First-principles data

When tetragonal (P42/nmc) Hf0.5Zr0.5O2 (clamped to the polar phase's (101) plane at -2% biaxial strain, in its own lowest orientation, one quasi-random Hf16Zr16O64 cell) is calculated with r²SCAN+rVV10, the mean Born charge of hafnium is 5.32 e, the mean Born charge of zirconium is 5.40 e and the mean Born charge of oxygen is -2.68 e.